Simulation summary

Compound, Symmetry, System, Theory, Remark, Result
SnPb5S5Te, "P3m1, #156", "neutral tin antisite on the lead site (site 5 of 5), 36-atom supercell, referenced to the pure elements", r2SCAN+rVV10, -, defect formation energy 0.39 eV
AlWO4(110) surface, "C2/m, #12", t_film = 4.8 Å, HSE06, -, ionization potential 5.66 eV
Hg6CdSeTe6, "Imm2, #44", "thallium atom occupying a mercury lattice site (site 1 of 3), 1 of 12 replaced", PBEsol, -, theoretical gap between filled and empty levels 0.000 eV
GeBiTe3, "P-31m, #162", "two-dimensional structure, 2-layer-thick film", LDA, -, hole mass (harmonic mean over directions) 0.509 m_e
CoRuMgSi, "F-43m, #216", -, BEEF-vdW, -, density of states within about 0.2 eV of the Fermi level 0.497 states/eV per atom; mean Fermi velocity 4.791 10⁵ m/s
CrMoNb6(100) surface, "I4/mmm, #139", t_film = 11.3 Å, r2SCAN, "doubtful: the cells may be in different spin or electronic states, so their differences needn't come from the stated change", surface energy 2.42 J/m²
NiRhCaSi2(100) surface, "I-4m2, #119", t_film = 5.9 Å, PBEsol, -, density of states within about 0.2 eV of the Fermi level 0.512 states/eV per atom
Y3Ru3Ga8, C2/m, "Fe substituting for Ru (4-fold site), 1 in 6", r2SCAN, -, density of states within about 0.4 eV of the Fermi level 0.485 states/eV per atom; spin polarisation near the Fermi level -2.52 %; net spin moment of the cell 3.481 μB; largest spin moment on one atom 3.029 μB
In2BSb3(100) surface, "I-4m2, #119", t_film = 8.5 Å, HSEsol, doubtful: it includes the strain energy of another functional's geometry, surface energy 0.45 J/m²
Pd4Cu5, I4/mmm, "(110) surface, 11.3 Å film", LDA, -, theoretical band gap 0.00 eV
Mo3W2Ta3(010) surface, "Immm, #71", t_film = 6.7 Å, LDA, -, work function 4.66 eV
Pb2Ti4O9F2, C2/m, "neutral Ti vacancy (next to 1 F and 5 O), 34-atom cell, from the pure elements", PBEsol, doubtful, defect formation energy 14.19 eV